DFT results

[HSE06 hybrid DFT] zircon-type hafnium orthosilicate, As_i diffusion, charge state -1: migration energy barrier along the [0 0 1] direction = 0.74 eV
[r2SCAN meta-GGA] Ag (Fm-3m), He migration by the interstitial mechanism, fcc: 3D migration barrier = 0.14 eV
[r2SCAN meta-GGA] Ge (Fd-3m), He migration by the interstitial mechanism, diamond-cubic, charge 0: 3D migration barrier = 0.62 eV
[CCSD(T) embedded in RPA+] In2O3, Na migration by the interstitial mechanism, bixbyite, charge +1 (remark: this method missed its lab check): 3D migration barrier = 1.19 eV
[RPA+ on r²SCAN's orbitals] zinc-blende cadmium(II) telluride, O_i diffusion, charge state 0 (remark: this method missed its lab check): 3D migration barrier = 0.98 eV
[HSE06 on a learned potential's paths] pyrochlore lutetium dititanate, Lu vacancy diffusion, ion charge: 3, path: the easiest: E_mig = 2.04 eV
[r²SCAN+rVV10 on a learned potential's paths] CaSn4Se5 (#71), Ca vacancy diffusion, ion charge: 2, path: the easiest: E_mig = 1.20 eV
[RPA+ on r²SCAN's orbitals] Y2O3, O migration by the vacancy mechanism, bixbyite, charge +2 (remark: not checked against measurements): migration energy for a next-nearest-neighbour jump of 2.93 Å = 1.23 eV
[CCSD(T) embedded in RPA+] rhombohedral lithium metatantalate, Cl_i diffusion, charge state +1 (remark: this method missed its lab check): 3D migration barrier = 0.98 eV
[HSE06 hybrid DFT] zinc-blende boron monoarsenide, diffusion of the P_As-V_As complex, charge state -1, unpaired electrons: 2 (remark: In r2SCAN the search met a form with two or more host atoms on other elements' sites, 4.1 eV under the path's top): 3D migration barrier = 6.40 eV, maximum saddle-point energy of jumps in which the solute moves = 6.40 eV
[CCSD(T) embedded in RPA+] SiC, Ru migration by the interstitial mechanism, 4H, charge 0 (remark: this method missed its lab check): E_mig (within the (0 0 1) plane) = 1.86 eV
[HSE06 hybrid DFT] zinc-blende ZnSe, diffusion of the S_Se-V_Se complex, charge state 0: 3D migration barrier = 2.57 eV